Computed values

tetragonal SiS2 [P42/mnm, #136]
functional: DFT (r2SCAN)
magnetic moment per atom: 0.0 μ_B/atom

monoclinic BiInS3 [P21/m, #11]
functional: r²SCAN+rVV10
magnetic moment per atom: 0.0 μ_B/atom

tetragonal La3Cr2N6 [I4/mmm, #139]
functional: DFT (r2SCAN)
magnetic moment per atom: 0.0 μ_B/atom

triclinic Hg3GeO4 [P1, #1]
functional: r²SCAN+rVV10
magnetic moment per atom: 0.0 μ_B/atom

tetragonal Li3AuO3 [P42/mnm, #136]
functional: r²SCAN+rVV10
magnetic moment per atom: 0.0 μ_B/atom

hexagonal LuHgIn [P63mc, #186]
functional: DFT (PBEsol)
magnetic moment per atom: 0.0 μ_B/atom

monoclinic Dy4MgS7 [C2/m, #12]
functional: r²SCAN+rVV10
remark: 4f moments left out
magnetic moment per atom: 0.0 μ_B/atom

tetragonal Ti3Mn2In [P4/mmm, #123]
functional: DFT (r2SCAN)
magnetic moment per atom: 0.0 μ_B/atom

Sn2Sb2Se5 [Pnma]
functional: hybrid DFT (HSE06)
magnetic moment per atom: 0.0 μ_B/atom

tetragonal Sr2CaBN3 [P4/mmm, #123]
functional: DFT (r2SCAN)
magnetic moment per atom: 0.0 μ_B/atom

TlInS2-III
functional: r²SCAN+rVV10
magnetic moment per atom: 0.0 μ_B/atom

orthorhombic K2BeF4 [Pnma, #62]
functional: DFT (r2SCAN)
magnetic moment per atom: 0.0 μ_B/atom

monoclinic Li5SbO5 [C2/c, #15]
functional: DFT (r2SCAN)
magnetic moment per atom: 0.0 μ_B/atom

rhombohedral Na4Cu3FeO8 [R-3m, #166]
functional: r²SCAN+U
magnetic moment per atom: 0.0 μ_B/atom

hexagonal Gd2Ru3Al [P63/mmc, #194]
functional: DFT (r2SCAN)
magnetic moment per atom: 2.0 μ_B/atom

orthorhombic WSn2 [Fddd, #70]
functional: DFT (r2SCAN)
magnetic moment per atom: 0.0 μ_B/atom